DFT results

* Y3InIr4O14 in R-3m: DFT-HSE06 excess enthalpy over a mechanical mixture of Fd-3m Y2Ir2O7 and Fd-3m In2Ir2O7 -20.64 meV per atom